Calculated properties

[r2SCAN meta-GGA] In-Zn-O in the amorphous phase (In:Zn at. ratio 1:1), O atom (bonded to 1 In and 3 Zn; 3.20 Å from the defect) at an O vacancy (charge 0; the missing O was bonded to 2 In and 3 Zn; nearest metals Zn at 1.7 Å, In at 2.0 Å, Zn at 2.2 Å, Zn at 2.6 Å and In at 2.6 Å) (remark: such values missed their lab check; a learned potential made the glass): quadrupole coupling C_Q of ¹⁷O = -1.75 MHz, field-gradient asymmetry η = 0.62
[HSE06 on r²SCAN geometries] amorphous InGaZnO4 (cooled at 3 K/ps), O atom (bonded to 2 In and 1 Ga; 3.89 Å from the defect) at an O vacancy holding one H (charge +1; as H on metal; the missing O was bonded to 1 In and 2 Ga; nearest metals Ga at 1.5 Å, Ga at 2.0 Å, In at 2.5 Å, In at 3.2 Å and Ga at 3.6 Å) (remark: such values missed their lab check; a learned potential made the glass; includes a lasting rearrangement of the glass): quadrupole coupling C_Q of ¹⁷O = 5.01 MHz
[r2SCAN meta-GGA] In-Ga-O in the amorphous phase (In:Ga at. ratio 3:1), O atom (bonded to 3 In at 2.08 to 2.13 Å), no defects, quench #2 (remark: such values missed their lab check; a learned potential made the glass): quadrupole coupling C_Q of ¹⁷O = 4.93 MHz, field-gradient asymmetry η = 0.54
[r2SCAN meta-GGA] amorphous InGaZnO_x (In/Ga/Zn molar ratio 1/2/1), O atom (bonded to 2 Ga and 1 Zn; 2.24 Å from the defect) at interstitial H (charge +1; as a hydroxyl; nearest metals Ga at 2.4 Å, Ga at 2.4 Å, Zn at 2.4 Å, Ga at 2.7 Å and Zn at 2.8 Å) (remark: such values missed their lab check; a learned potential made the glass): quadrupole coupling C_Q of ¹⁷O = 4.92 MHz, field-gradient asymmetry η = 0.41